compound  symmetry  system  functional  mean density of states in a window of roughly ±0.4 eV centred on E_F [states/eV per atom]
Cr8Ru  I4/mmm  neutral vacant Cr site (Vac_Cr) (8-fold site), cell size N_atoms = 27  HSE  0.566